Fe6Sn2GeSi3 [P-6m2] was studied in LDA (remark: doubtful: it includes the strain energy of another functional's geometry), where its energy of mixing from Fe2GeSi and Fe2SnSi in the P-6m2 structure equals -20.27 meV/atom.
Within r²SCAN, Ti4W2NbMoSi8 [Amm2] is found to have a formation energy of -0.3 eV per atom.
The (100) surface of Ti2PtNiSi2 [Pmn21] (3.7 Å film) was studied in r²SCAN, where its mean distance to the nearest neighbour equals 2.401 Å, its distance between the film's outermost nuclei equals 2.473 Å and its shortest distance between two atoms equals 2.324 Å.
a (100)-oriented Zn₅S₄Te surface [I4̄m2] (7.9 Å film) was studied in PBE, where its ionization energy equals 5.1 eV.